Simulation summary

According to LAK on r²SCAN geometries, an O atom (bonded to 3 In at 2.11 to 2.19 Å) in a-InGaO (In:Ga = 3:1) (quenched structure 3, no defects) (remark: such values missed their lab check; a learned potential made the glass) has a ¹⁷O C_Q of 4.23 MHz.

At the HSE06 on r²SCAN geometries level, an O atom (bonded to 3 In; to 3 In and 1 Zn without the defect; 1.94 Å from the defect) at an O vacancy (charge +2; the missing O was bonded to 4 In; nearest metals In at 1.8 Å, In at 2.3 Å, In at 2.7 Å, In at 2.7 Å and In at 3.4 Å) in a-InZnO (In:Zn = 1:1) (remark: such values missed their lab check; a learned potential made the glass; the structure isn't a minimum in HSE06; includes a lasting rearrangement of the glass) shows a ¹⁷O C_Q of 3.22 MHz.